Calculated properties

We ran r²SCAN+rVV10 on a single F atom on suspended graphene containing a 21.8° pentagon-heptagon tilt grain boundary (where the atom lands) and found that its highest harmonic vibrational frequency of the guest (sheet fixed) is 524 cm^-1, its harmonic frequency of the adsorbate's 2nd highest mode (frozen substrate) is 251 cm^-1 and its harmonic vib. freq. of the guest (3rd highest, fixed host) is 220 cm^-1.

We ran r²SCAN+rVV10 on one Se atom on free-standing graphene with a divacancy rebuilt as three pentagons and three heptagons (where the atom lands) and found that its highest harmonic vibrational frequency of the guest (sheet fixed) is 221 cm^-1.

We ran r²SCAN+rVV10 on one Se atom on free-standing monolayer h-BN with a four-atom hole (one N and its three neighbours) whose 6 rim atoms each carry one H (where the atom lands) (remark: within the noise) and found that its harmonic vib. freq. of the guest (3rd highest, fixed host) is 69 cm^-1.